| formula | system | method | remark | energy of the final state relative to the neutral dangling bond alone and H2 in the gas [eV] | reaction energy from separated reactants to separated products [eV] |
|---|---|---|---|---|---|
| dangling bond of Si3≡C• type near the SiO2 interface with both polar faces of 4H-SiC (model 2) | 0.8 Å into the 4H-SiC from interface 2, the C face, (000-1), of 4H-SiC against SiO2, total charge 0, reaction: C• + H2 → C-H + H | hybrid DFT (HSE06) | one path at one site in one model; this method missed its lab check | 0.77 | 0.11 |